Computed values

[r²SCAN+D3(BJ)] BiIn2SbTe6 (space group Pm), +3% biaxial strain in the (001) plane: volume per atom = 33.4 Å^3/atom
[PET-OMat-S (machine-learned potential)] orthorhombic YZn₃Ni₂ (space group Cmmm, no. 65): incompressibility = 105 GPa